Calculated properties

One impact of a neutral 25 eV Kr atom on bare monoclinic HfO2(-111) slab (normally incident, aim offset 0.1 Å from the highest Hf atom, line passing O (at the top) at 1.69 Å and Hf (0.9 Å below the top) at 0.10 Å, slab 0 K, depth origin at the host's highest atom, increasing downward, negative above) was studied in r2SCAN molecular dynamics (remark: the total energy wasn't well conserved; one trajectory, not a mean), where its slab kinetic energy at 1.3 fs equals 0.00 eV, its slab kinetic energy at 9.8 fs equals 0.00 eV, its slab kinetic energy at 18.4 fs equals 0.00 eV, its slab kinetic energy at 27 fs equals 0.05 eV, its slab kinetic energy at 35.7 fs equals 0.42 eV and its slab kinetic energy at 43.3 fs equals 3.94 eV. the gas-phase protolysis BBr(NH2)2 + NH3 → B(NH2)3 + HBr was studied in r2SCAN-D4//ωB97X-D3(BJ) (remark: the same calculation in ωB97M-V missed its lab check on activation energies), where its enthalpy of activation at 298 K (singlet pathway, from separated reactants) equals 11.8 kJ mol⁻¹. the gas-phase protolysis Mo(N(CH3)2)4 + (CH3)3CNH2 → Mo((CH3)3CNH)(N(CH3)2)3 + HN(CH3)2 was studied in ωB97M-V//ωB97X-D3(BJ) (remark: this method missed its lab check on transition metals' reaction enthalpies), where its ΔrH(298 K) equals 3.2 kJ mol⁻¹, its reaction Gibbs energy ΔrG at 100 °C and 1 bar equals 2.1 kJ mol⁻¹, its reaction Gibbs energy ΔrG at 200 °C and 1 bar equals 2.1 kJ mol⁻¹, its reaction Gibbs energy ΔrG at 300 °C and 1 bar equals 2.1 kJ mol⁻¹ and its reaction Gibbs energy ΔrG at 400 °C and 1 bar equals 2.3 kJ mol⁻¹. Within DFT-PBEsol, the band of the O-H stretch of OH bonded to Si (one mode per cell) at the reacting site after the step O-HfI3* + NH3 → O-HfI2(NH2)* + HI (earlier: HfI4 binds at O-H and loses I as HI) on α-cristobalite SiO2(101) with 4.9 single silanols per nm² (1.6 nm² cell) (remark: not checked against measurements; another conformer than in r2SCAN+rVV10; the product may have lower forms; rough, from few k-points) is found to have an integrated IR absorption intensity per cell, summed over both in-plane polarisations of 370 km/mol. A nearest-neighbor Ga_Si–Co_i pair in Si (charge 0, spin 1, about C3v symmetry, nucleus: Si with 4 Si at 2.35 to 2.36 Å, 4.49 Å from the atom with the most spin, mean of 6 alike) was studied in DD-PBE0 on HSE06 geometries (remark: the isotropic part lacks core polarization), where its Fermi-contact hyperfine coupling a for silicon-29 equals -5.31 MHz and its anisotropic ²⁹Si hyperfine constant b (A∥ = a + 2b) equals -0.75 MHz. Ca-doped GaSb (F-43m, 5.5×10²⁰ cm⁻³, 3.12% of Ga sites substituted) (neutral dopants repeated periodically, r2SCAN-rVV10 lattice constants of the undoped host, site symmetry 3m, SOC neglected) was studied in DFT (r2SCAN) (remark: not checked against measurements; another form is close in energy, and other methods may prefer it), where its Fermi level penetration into the valence band (rigid bands of the pure host, same hole density) equals 0.254 eV and its DOS at the Fermi level in the rigid-band approximation (undoped host, same hole density) equals 3.4e+21 per eV per cm³. A surface Zn atom (bonded to 4 O; 1.4 Å below the adsorbate-free surface's top heavy atom; one of 3 alike) beside intact adsorbed SiMe2(NMe2)2 on hydroxylated wurtzite ZnO(0001) (5.6 bridging OH/nm²) (θ = 0.92 nm⁻²) was studied in r2SCAN ΔSCF on r2SCAN+rVV10 geometries (remark: its lab check passed, but had no case like this; the slab has an unscreened polarization field; the slab's own field lowers the top's lines by roughly 0.2 eV against the substrate's; its calibration, in a metal, may not carry over; a bond of the surface opens), where its EB(Zn 2p3/2) (adsorbate-free surface E_vac = 0, calibrated to one experimental line) equals 1024.29 eV. the reaction [CH3][N]1[SiH]2[N]([CH3])[C]12[CH3]* → cyclo[C(CH3)(NCH3)N(CH3)SiH]* on Co(0001) was studied in harmonic transition-state theory on optB88-vdW//rev-vdW-DF2 (remark: the same calculation in rev-vdW-DF2 missed its lab check on barriers; the path may rise further; it probably has a faster way to split; only an estimate, as no saddle converged; further bonds break past the saddle), where its log10 of the forward rate constant in s⁻¹ at 200 °C equals -1.4, its log10 of the forward rate constant in s⁻¹ at 300 °C equals 0.5, its log10 of the forward rate constant in s⁻¹ at 400 °C equals 1.7, its log₁₀ of the backward rate constant kb (s⁻¹) at 300 °C equals 11.2 and its common logarithm of the reaction probability per molecule striking the surface from the gas at 300 °C equals 0.0. A surface Ge atom (bonded to 2 Si and Ge, and to Si of the adsorbate; 0.4 Å below the adsorbate-free surface's top heavy atom) beside reacted Si2H6 (split into SiH3 (on Si) and SiH3 (on Ge)) on pristine Si0.5Ge0.5(100) with buckled dimers in a p(2×2) arrangement (θ = 0.82 nm⁻²) was studied in HSE06 ΔSCF on r2SCAN+rVV10 geometries (remark: its lab check passed, but had no case like this; one random arrangement of the alloy; a 3p hole stands in for the 3d one; other products may be lower), where its EB(Ge 3d5/2) (adsorbate-free surface E_vac = 0, calibrated to one experimental line) equals 34.08 eV and its ΔBE(Ge 3d5/2) vs. the substrate peak equals 0.14 eV. Within DFT (r2SCAN), an O atom (bonded to 1 Ga and 2 Zn at 1.85 to 2.02 Å) in Ga-Zn-O in the amorphous phase (Ga:Zn at. ratio 2:1) (quenched structure 5, no defects) (remark: such values missed their lab check; a learned potential made the glass) is found to have a ¹⁷O C_Q of 6.41 MHz and an EFG tensor asymmetry of 0.43. Within DFT (r2SCAN), Sc on Ga's site next to Zn on Ga's site in wurtzite GaN (P63mc) (charge -1) is found to have a Ga Bader charge averaged over 2 atoms located 3.5 Å from the center of the defect of 1.61 e, a Bader atomic charge at a single Ga site (distance to defect centre: 4.0 Å) of 1.62 e, a Ga Bader charge averaged over 2 atoms located 4.2 Å from the center of the defect of 1.61 e and a Ga Bader charge averaged over 2 atoms located 4.6 Å from the center of the defect of 1.61 e. A hydroxyl's O at interstitial H (charge +1) in In-Ga-O in the amorphous phase (In:Ga at. ratio 2:1) was studied in r2SCAN with half a core hole (remark: such values missed their lab check; a learned potential made the glass; some sites include a lasting rearrangement of the glass), where its arithmetic mean of the oxygen K-edge onsets of the 11 sites whose bonding environment is 3 In (defined at 0.25 Mb, 1 eV spectral broadening, energy axis calibrated with the measured ZnO peak) equals 533.28 eV, its mean E_onset at the O K edge (3 sites bonded to 1 In + 1 Ga, threshold 0.25 Mb, broadening 1 eV, calibrated to expt. ZnO peak) equals 533.53 eV, its mean E_onset at the O K edge (7 sites bonded to 1 In + 2 Ga, threshold 0.25 Mb, broadening 1 eV, calibrated to expt. ZnO peak) equals 534.02 eV, its O K-edge XAS centroid (528–548 eV, 1 eV broadening, calibrated to the measured ZnO peak, averaged over 33 sites) equals 540.08 eV, its normalized first moment of the O K-edge XAS over 528–548 eV (1 eV broadening, energy axis aligned to the experimental ZnO peak, lowest of 33 sites) equals 539.40 eV and its spectral centre of mass of the O K-edge absorption (528 to 548 eV, 1 eV smearing, calibrated using the measured peak of ZnO, maximum among 33 sites) equals 540.77 eV. The point defect Pd_C in C (Fd-3m, No. 227) (μ_tot(q = -1) = 3 μB, μ_tot(q = -2) = 2 μB) was studied in HISS (remark: such values missed their lab check), where its Franck–Condon energy EFC in final charge state -1, from the ground-state geometry of initial charge state -2 equals 0.18 eV, its Huang–Rhys factor S for relaxation in charge state -1 from the geometry of charge state -2 equals 4.9, its effective vibrational quantum ħΩ at charge -1 along the generalized coordinate Q between charge states -1 and -2 equals 37 meV, its Franck–Condon energy EFC in final charge state -2, from the ground-state geometry of initial charge state -1 equals 0.20 eV, its Huang–Rhys factor S for relaxation in charge state -2 from the geometry of charge state -1 equals 5.1 and its effective vibrational quantum ħΩ at charge -2 along the generalized coordinate Q between charge states -1 and -2 equals 39 meV. Within hybrid DFT (HSE06), a vacancy of Sc in cubic Sc2O3 (Ia-3) (on the Sc site with 6 O neighbours at a mean 2.12 Å, net spin 1 μB at charge +2 and 0 μB at charge +1) (remark: the same atoms are lower as another defect; the spin is unsure; may be a broken-symmetry spin state; such barriers missed their lab check, and real ones can be far lower) is found to have a classical barrier for hole capture at charge state +1 (configuration-coordinate diagram) of 0.05 eV and a ΔEb for h⁺ capture (Marcus), initial charge state +1 of 0.05 eV. Within DFT (r2SCAN), an O atom (bonded to 2 In and 1 Ga; 2.73 Å from the defect) at an O vacancy (charge 0; the missing O was bonded to 2 Ga and 1 Zn; nearest metals Ga at 1.5 Å, Ga at 1.5 Å, Zn at 2.0 Å, Ga at 2.9 Å and Zn at 3.5 Å) in amorphous In-Ga-Zn-O (In:Ga:Zn = 1:3:2) (remark: not checked against measurements; a learned potential made the glass; with the core hole its sign may differ) is found to have an initial-state oxygen 1s core-electron binding energy minus its mean value in the film without defects of -0.54 eV and an initial-state O 1s core-level binding energy shift relative to the same atom in the defect-free structure of -0.08 eV. O diffusion along the (10-12)[1-210] symmetric tilt grain boundary in hcp Ti was studied in DFT-PBEsol (remark: the same calculation in r2SCAN missed its lab check; not relaxed in its magnetic state), where its segregation energy referenced to the solute's lowest-energy site in bulk Ti (negative values favor segregation) equals -0.08 eV. A nearest-neighbor Hf_Al–H_i pair in AlN (charge -1, spin 1/2, about C1 symmetry, nucleus: Al with 4 N at 1.88 to 1.95 Å, 3.01 Å from the atom with the most spin) was studied in hybrid DFT (HSE06) (remark: the isotropic part lacks core polarization), where its isotropic hyperfine parameter a for ²⁷Al equals 1.61 MHz and its b(²⁷Al) = (A∥ − A_iso)/2 equals 9.08 MHz. Within HISS, an interstitial O2 molecule in amorphous In-Ga oxide (In:Ga = 1:5) (mean over sites beside voids, Fermi level at the conduction band minimum, against O2 gas) (remark: a learned potential made the glass; not checked against measurements, and a related check on crystals missed; without dispersion) is found to have a charged-state formation energy (q = 0) of 1.00 eV, a charged-state formation energy (q = -1) of -0.53 eV and a charged-state formation energy (q = -2) of -1.61 eV. An O atom (bonded to 1 In, 1 Ga and 2 Zn; 2.85 Å from the defect) at an O vacancy with one H 3.5 Å away (charge -1; as H on metal; the missing O was bonded to 2 In and 1 Zn; the metals nearest to the vacant site are In at 1.6 Å, Zn at 1.7 Å, Zn at 1.8 Å, In at 3.6 Å and Zn at 4.0 Å) in amorphous In-Ga-Zn oxide (In:Ga:Zn = 2:1:2) was studied in LAK on r2SCAN geometries (remark: such values missed their lab check; a learned potential made the glass; metals trap two of the electrons, and in HSE06 such forms are almost never as stable as charge +1), where its ¹⁷O C_Q equals 1.64 MHz. Within r2SCAN+rVV10, a shorted capacitor of wurtzite Al0.67Sc0.33N (0001) on Mo(110) and under Al(111) (8 cation planes thick, ordered alloy with zigzag chains of the rarer cation, bcc Mo and fcc Al strained to fit the film, abrupt single-domain model, polarized away from the top interface, at the interface that the polarization points toward) (remark: not checked against measurements; an electrode reconstructed) is found to have a film–electrode spacing, measured from the outermost cations to the first electrode plane of 2.59 Å, an electrode rumpling (first atomic layer) of 0.41 Å, a total Bader charge in the interface-side half of the electrode slab of -3.30 e/nm², an average atoms-in-molecules (AIM) charge q(N) of the film's outermost nitrogen of -2.21 e and a maximum vertical offset Δz of the film's N from its outermost cations (positive toward the electrode) of -0.33 Å. The removal of one surface atom as Zr(g) on O-covered ZrN(100) at a coverage of 9.5 O atoms/nm², starting from the clean surface (simulation cell with a 0.84 nm² cross-section parallel to the surface) was studied in RPBE//r2SCAN+rVV10 (remark: not checked against measurements; a rebuilt layer, which a real surface needn't reach; an upper bound; the slab may be too thin), where its removal energy at the easiest site found, with any ligands taken from the surface equals 9.39 eV. HCOOH* → HCOO* + H* on Ir(111) precovered with 3.9 CO/nm² (1.03 nm² of surface per periodic cell) was studied in RPBE//rev-vdW-DF2, where its reverse barrier referenced to the products adsorbed separately equals 0.76 eV and its change in transition-state energy from the clean surface, with both energies relative to the gas equals 0.37 eV. Pca2₁ ZrO2 with an uncompensated oxygen-vacancy concentration of 3.12% of the O sublattice (pseudomorphic to the polar phase's (001) plane biaxially strained by +2%, adopting its own minimum-energy orientation, Zr32O62 cell) was studied in DFT (r2SCAN) (remark: not checked against measurements), where its smallest pseudocubic lattice constant equals 5.009 Å, its intermediate axis length of the pseudocubic unit cell equals 5.175 Å and its longest pseudocubic axis equals 5.388 Å. Within optB88-vdW//rev-vdW-DF2, HCOOH* → CHOH* + O* on Rh(111) with 2.5 Me-amd per nm² (1.57 nm² cell, Me-amd: N,N'-dimethylacetamidinate) (remark: the same calculation in rev-vdW-DF2 missed its lab check on clean surfaces' barriers; the barrier may be too high, as the path starts above the reactants' lowest state; the clean surface's value is doubtful; the clean surface's cell may differ in width) is found to have a change in transition-state energy from the clean surface, with both energies relative to the gas of -0.16 eV. Within r2SCAN-D4//ωB97X-D3(BJ), the gas-phase abstraction Ru(MeCp)2 + Cl → Ru(cyclo[C(CH2)CHCHCHCH])(MeCp) + HCl (remark: the same calculation in ωB97M-V missed its lab check on transition metals' reaction enthalpies) is found to have a ΔrH(298 K) of -63.5 kJ mol⁻¹. Within r2SCAN+rVV10 on rescaled r2SCAN geometries, B trapped at a vacancy of Al in V2AlC (P63/mmc) (remark: not checked against measurements) is found to have a log10 of the vacancy concentration per host atom required to trap 50% of the B at 100 °C of -38.8, a log10 of the vacancy concentration per host atom required to trap 50% of the B at 400 °C of -22.3 and a log10 of the vacancy concentration per host atom required to trap 50% of the B at 800 °C of -14.6. water-induced Si–O bond scission in aqueous Si(OH)F2-OSiH3 (a molecular model of SiO2) (model with 4 extra explicit waters, reacting associatively in pure water) was studied in PBE0-D3(BJ)/SMD//B3LYP-D4 (remark: this method missed its lab check), where its relative Gibbs energy of the pre-reactive complex (25 °C, separated reactants as zero) equals 15.4 kJ mol⁻¹, its G(TS1) − G(separated reactants) for Si–O formation at 25 °C equals 34.9 kJ mol⁻¹, its Gibbs energy change from the separated reactants to the first intermediate (adduct) at 25 °C equals 22.0 kJ mol⁻¹, its free energy of the hydrogen-transfer transition state TS2 with respect to the isolated reactants at 25 °C equals 27.7 kJ mol⁻¹, its Gibbs free energy change from the separated reactants to the second intermediate, an adduct, at 25 °C equals 18.9 kJ mol⁻¹ and its TS3 free energy referenced to the free reactants (H transfer, 25 °C) equals 42.4 kJ mol⁻¹. Within DFT (r2SCAN), Mg on Zr's site in monoclinic ZrO2 (P21/c) (net spin 0 μB at charge 0 and 1 μB at charge -1) (remark: one charge is never the lowest (negative U); this method missed its lab check) is found to have a (-/0) charge transition level above the VBM of 0.76 eV and a (-/0) charge transition level below the CBM of 3.39 eV. Within RPBE, interstitial H next to a vacancy of Au in Au (Fm-3m) (remark: not checked against measurements) is found to have a defect formation energy relative to the lowest-energy H site of 0.10 eV. Within r2SCAN on HSE06 geometries, a nearest-neighbor S_C–O_i pair in 4H-CSi (P63mc, No. 186) (4H polytype, charge +1, spin 1/2, on the quasi-cubic site of C, about C1 symmetry, nucleus: Si with 4 C at 1.81 to 1.89 Å, 1.81 Å from the atom with the most spin) (remark: this charge is never the stable one; the isotropic part lacks core polarization) is found to have a Fermi-contact hyperfine coupling a for silicon-29 of 30.8 MHz and an anisotropic ²⁹Si hyperfine constant b (A∥ = a + 2b) of -1.13 MHz. SiH3N(CH3)2* → SiH2N(CH3)2* + H* on Co/Si-terminated CoSi(100) with 3.4 preadsorbed CO per nm² (1.17 nm² of surface per periodic cell) was studied in rev-vdW-DF2 (remark: this method missed its lab check on clean surfaces' barriers; an adsorbed state may be short-lived; it may split as it lands), where its activation energy from the adsorbed reactant equals 0.12 eV. Within DFT (r2SCAN), a nearest-neighbor C_Al–Ga_Al pair in alpha-Al2O3 (R-3c, No. 167) (most stable configuration of each charge state) (remark: not checked against measurements) is found to have a lowest principal value of the elastic dipole tensor for q = +1, EF = E_VBM (positive = expansive) of 1.2 eV, an intermediate principal value of the elastic dipole tensor (positive = expansive) for charge state +1, Fermi level at the VBM of 2.0 eV and a maximum principal elastic dipole, charge +1, EF − E_VBM = 0 (positive for expansion) of 19.5 eV.